{"formula": "silanol-terminated SiO₂ (α-cristobalite, (101) face) with 4.9 single ≡Si–OH sites per nm²", "case": "C atom (in a molecule with no bond to the surface; bonded to N and 3 C) of intact adsorbed tBuNH2, surface coverage 0.61 nm⁻²", "xc": "HSE06 ΔSCF on r2SCAN+rVV10 geometries", "remark": "not checked against measurements", "core-level C 1s binding-energy shift (relative to C bonded to N and 3 C in gaseous tBuNH2) [eV]": 0.16}
{"formula": "amorphous HfO2 with 6.7 OH per nm²", "case": "C atom (bonded to 3 H and Si; one of 3 alike) of intact adsorbed SiMe3(OH), coverage 0.84 per nm²", "xc": "r2SCAN ΔSCF on r2SCAN+rVV10 geometries", "remark": "not checked against measurements; one small patch, and a learned potential made the glass", "core-level C 1s binding-energy shift (relative to C bonded to 3 H and Si in gaseous SiMe3(OH)) [eV]": -1.03, "initial-state part of the C 1s shift (relative to C bonded to 3 H and Si in gaseous SiMe3(OH)) [eV]": 0.26, "final-state (screening) part of the C 1s shift (relative to C bonded to 3 H and Si in gaseous SiMe3(OH)) [eV]": -1.29}
{"formula": "amorphous Al2O3 with 7.2 OH per nm²", "case": "C atom (in a molecule with no bond to the surface; bonded to 2 F and C; one of 2 alike) of intact adsorbed hexafluorobutadiene, coverage 0.90 per nm²", "xc": "PBEsol ΔSCF on r2SCAN+rVV10 geometries", "remark": "not checked against measurements; one small patch, and a learned potential made the glass; the surface is metastable, as it has a lower form", "core-level C 1s binding-energy shift (relative to C bonded to 2 F and C in gaseous C4F6) [eV]": -1.01}